{"compound": "AgCuIn2Te2S2", "space_group": "Fmm2, no. 42", "method": "r2SCANh", "remark": "doubtful: it includes the strain energy of another functional's geometry", "ΔE_mix vs. I-42m AgCuIn2S4 and I-42m AgCuIn2Te4 [meV per atom]": 42.97}
{"compound": "AgCuIn2Te3S", "space_group": "Cm, no. 8", "method": "DFT-PBEsol", "ΔE_mix vs. I-42m AgCuIn2S4 and I-42m AgCuIn2Te4 [meV per atom]": 16.50}